{"formula": "the first transition state in the aqueous cleavage of the Si-N bond of Si(NHSiH3)2(NH2)-NHSiH3 (a cluster model of silicon nitride) by HO2⁻ (keeping its O-O bond)", "case": "3 further explicit waters, etchant at 1 mol/L, associative path; at this point: Si-O forms", "xc": "ωB97M-V/SMD//B3LYP-D4", "Si-N WBO (bond to leaving group)": 0.77, "IAO partial charge of the central Si [e]": 1.71, "q_IAO(leaving N) [e]": -1.17, "Si-O Wiberg bond order (forming bond)": 0.16}
{"formula": "a shorted capacitor of polar (Pca21) Hf0.5Zr0.5O2 (001) between HfN(001) electrodes", "case": "8 cation planes thick, ordered alloy, rock-salt HfN strained to fit the film, abrupt single-domain model, polarization counted from cubic fluorite", "xc": "RPBE on r2SCAN+rVV10 geometries", "remark": "not checked against measurements; the film became distorted at an interface", "out-of-plane electric field E_film (negative if opposed to the polarization P) [MV/cm]": -5.1}
{"formula": "an intermediate of the gas-phase ligand exchange Ni(tmeda)Cl2 + AlI3 → Ni(tmeda)ClI + AlClI2", "case": "triplet, with both the old and the new bonds; tmeda: tetramethylethylenediamine", "xc": "ωB97X-D3(BJ)", "Al-Cl internuclear distance for the bond formed in going from reactants to products [Å]": 2.18, "Mayer bond index of the Al-Cl bond that the reaction creates": 0.88}
{"formula": "the reaction Rh(acac)(cod)* → Rh(CH3C(O)CHC(CH2)O)(cod)* + H* on Rh(111) precovered with 23.5 B per nm²", "case": "1.57 nm² cell, acac: acetylacetonate, cod: 1,5-cyclooctadiene", "xc": "RPBE//rev-vdW-DF2", "remark": "the layer has a lower arrangement that the search missed; the surface itself rearranges; the search may have missed a lower arrangement of the layer; it binds differently on the clean surface", "ΔE_TS relative to the clean surface (gas-phase reference for both) [eV]": 0.11}